First-principles data

r2SCAN on HSE06 geometries gives the Ir_Zr defect in monoclinic ZrO₂ (charge -2, spin 1/2, about C1 symmetry, nucleus: Zr with 7 O at 2.05 to 2.22 Å, 3.58 Å from the atom with the most spin) (remark: hardly checked against measurements for such a metal; this charge is never the stable one; the isotropic part is numerically unsure by about 3 MHz; the isotropic part lacks core polarization; in a test radical the isotropic part was over 25% off the all-electron value) an isotropic ⁹¹Zr HFCC of -5.31 MHz.